When UMoC2 (Pnma) is calculated with PBEsol, the density of states N(E) averaged over approximately E<sub>F</sub> ± 0.4 eV is 0.921 states/eV per atom. We ran r2SCAN+rVV10 on the (10-11) rhombohedral CoMgO<sub>3</sub> surface (R-3) (8.1 Å slab) and found that its largest single-site spin moment (m<sub>max</sub>) is 2.041 μ_B. When rhombohedral Pt<sub>2</sub>RbS<sub>3</sub> (R-3m) is calculated with HSE06, the formation energy from the elements is -0.8 eV/atom. We ran HSE06 on neutral As on the P site (site 5 of 6) in monoclinic Nb<sub>4</sub>AsP<sub>3</sub> (Cm) (vs. pure elements, 32 atoms/cell) (remark: doubtful: it includes the strain energy of another functional's geometry) and found that its defect formation energy is 0.6 eV. When orthorhombic SnSc<sub>2</sub>MgSi (Pmc2<sub>1</sub>) is calculated with PET-OMat-S (machine-learned potential), the shear modulus (VRH average) is 45.48 GPa, the isotropic Young's modulus in the Voigt–Reuss–Hill (VRH) scheme is 113.6 GPa, the ω<sub>max</sub>(Γ) of the simulation cell is 328.0 1/cm, the mixing energy relative to MgSc<sub>2</sub>Sn<sub>2</sub> and MgSc<sub>2</sub>Si<sub>2</sub> in the P4/mbm structure is 35.07 meV atom⁻¹, the Poisson's ratio ν<sub>H</sub> in the Hill approximation is 0.249 and the longitudinal sound velocity v<sub>l</sub> (polycrystalline) is 5.758 km s⁻¹. When monoclinic PtSnO<sub>4</sub> (C2/m) is calculated with rVV10, the min. optical phonon freq. at Γ (imag. as negative) is 106.0 1/cm. We ran PBEsol on the (010) monoclinic CdAg<sub>2</sub>SiS<sub>3</sub>Se surface (Cm) (15.7 Å slab) and found that its surface energy per unit area is 0.4 J/m^2. We ran r2SCAN+D3(BJ) on I substituting for Se in Ge2S3Se (Cm) (16.7% I) and found that its total spin magnetic moment of the cell is 1 μ_B and its largest single-site spin moment (m<sub>max</sub>) is 0.124 μ_B. We ran r2SCAN on Ga3BP4 (Pmm2) and found that its formation energy from the elements is -0.4 eV/atom. When a neutral Ir-on-W antisite in WIr7 (Fm-3m) (32-atom cell) is calculated with LAK, the density of states N(E) averaged over approximately E<sub>F</sub> ± 0.4 eV is 0.772 states/eV per atom. We ran LDA on tetragonal VTiO<sub>4</sub> (I4<sub>1</sub>md) (remark: doubtful: it includes the strain energy of another functional's geometry) and found that its formation energy from the elements is -3.1 eV/atom. When the (11-20) hexagonal GaCuU surface (P6<sub>3</sub>/mmc) (9.1 Å slab) is calculated with LDA, the total magnetic moment per atom is 0.8 μ_B/atom. We ran PBEsol on a Pb-for-Sc substitution in rhombohedral GaSc<sub>3</sub>O<sub>6</sub> (R-3) (1-in-12 replacement) and found that its total spin magnetic moment of the cell is 0.955 μ_B and its largest single-site spin moment (m<sub>max</sub>) is 0.175 μ_B. We ran PBEsol on Pd2In3Pb (Fmm2) and found that its density of states N(E) averaged over approximately E<sub>F</sub> ± 0.4 eV is 0.415 states/eV per atom, its ω<sub>max</sub>(Γ) of the simulation cell is 191.6 1/cm and its mixing energy relative to PdIn<sub>2</sub> and PdPb<sub>2</sub> in the I4/mcm structure is 6.864 meV atom⁻¹. We ran r2SCAN+rVV10 on a Sb-for-Y substitution in cubic yttrium hexaboride (Pm-3m) (1-in-8 replacement) and found that its density of states N(E) averaged over approximately E<sub>F</sub> ± 0.4 eV is 0.188 states/eV per atom. When V substituting for Ti (site 3 of 3) in Ti3Ta2NbRu6 (Fmm2) (1 in 6) is calculated with r2SCAN, the density of states N(E) averaged over approximately E<sub>F</sub> ± 0.4 eV is 0.927 states/eV per atom, the near-E<sub>F</sub> spin polarization is 18.39 %, the total spin magnetic moment of the cell is 2.784 μ_B and the largest single-site spin moment (m<sub>max</sub>) is 1.852 μ_B. When an atomically thin sheet of rhombohedral Bi<sub>2</sub>CaO<sub>4</sub> (R-3m) (2L) is calculated with r2SCAN+rVV10, the cleavage energy E<sub>cl</sub> is 0.3 J/m^2. We ran r2SCAN+D3(BJ)-ATM on a neutral O interstitial in monoclinic Ga<sub>4</sub>CdO<sub>7</sub> (C2/c) (24 atoms/cell) and found that its calculated max. energy gap near E<sub>F</sub> is 2.712 eV and its calculated E<sub>LUMO</sub> − E<sub>HOMO</sub> is 2.712 eV. When a neutral Se monovacancy (site 1 of 6) in triclinic Hg<sub>3</sub>Cd<sub>5</sub>Se<sub>6</sub>Te<sub>2</sub> (P1) (32 atoms/cell) is calculated with HSE06, the calculated max. energy gap near E<sub>F</sub> is 1.382 eV and the calculated E<sub>LUMO</sub> − E<sub>HOMO</sub> is 1.382 eV. We ran HISS on the (11-20) surface of YScCSe (R3m) (8.9 Å film) and found that its ionization potential is 4.3 eV. When a neutral Al monovacancy (9-fold site) in tetragonal Al<sub>3</sub>FeSi<sub>2</sub> (I4cm) (vs. pure elements, 24 atoms/cell) is calculated with vdW-DF-cx (remark: doubtful: it includes the strain energy of another functional's geometry), the defect formation energy is 1.4 eV. We ran HSE06 on a neutral Al-on-Ru antisite in Mo5RuAl2 (P-4m2) (32-atom cell, from the pure elements) (remark: doubtful: it includes the strain energy of another functional's geometry) and found that its defect formation energy is 0.8 eV. When the (100) tetragonal Cd<sub>2</sub>BeSeTe<sub>2</sub> surface (I-4m2) (8.5 Å slab) is calculated with PBEsol, the surface energy per unit area is 0.3 J/m^2. When tetragonal B<sub>2</sub>Si<sub>2</sub>Ge<sub>2</sub>AsP (P-4) is calculated with r2SCAN, the volume is 16 A^3/atom. When an atomically thin sheet of orthorhombic CoNbTe<sub>2</sub> (Cmce) (2L) is calculated with rVV10, the calculated bandgap is 0.0 eV. We ran r2SCAN on a neutral Ru monovacancy in tetragonal RhRuBaP<sub>2</sub> (I-4m2) (25 atoms/cell) and found that its average outward breathing displacement of the defect's nearest neighbours is -0.065 Å and its maximum displacement of a host atom from its unrelaxed position is 0.087 Å. When a S-for-C substitution in orthorhombic MoVC (Pca2<sub>1</sub>) (1-in-8 replacement) is calculated with PBEsol+DMFT, the largest persistent d-electron local moment in the paramagnet is 0.169 μ_B and the largest instantaneous d-shell magnetic moment is 1.801 μ_B. When a Ge-for-Cu substitution in orthorhombic copper aluminate (Fddd) (1-in-4 replacement) is calculated with HSE06 (remark: doubtful: the cells may differ in a second way, such as a distortion that only some of them made, so their differences needn't come from the stated change), the density of states N(E) averaged over approximately E<sub>F</sub> ± 0.4 eV is 0.088 states/eV per atom. When a Bi-for-Sb substitution in hexagonal Hf<sub>2</sub>Sc<sub>3</sub>Sb<sub>3</sub> (P6<sub>3</sub>/mcm) (1-in-12 replacement) is calculated with mBEEF, the density of states N(E) averaged over approximately E<sub>F</sub> ± 0.4 eV is 0.618 states/eV per atom. When a neutral Cu monovacancy (11-fold site) in orthorhombic copper(I) telluride (Cmcm) (36 atoms/cell) is calculated with HSE06+D3(BJ), the density of states N(E) averaged over approximately E<sub>F</sub> ± 0.4 eV is 0.319 states/eV per atom. When the (100) orthorhombic CoMoP surface (Pnma) (11.5 Å slab) is calculated with LDA (remark: doubtful: it includes the strain energy of another functional's geometry), the surface energy per unit area is 3.5 J/m^2. When CsKLi2Cd2O4 (Cm) is calculated with vdW-DF-C09, the electron band mass is 0.35 m_e.